[vdW-DF-cx] In₄AsPSb₂ (space group Cm, #8): energy of mixing from In2AsSb and In2PSb in the Cm structure = 1.478 meV/atom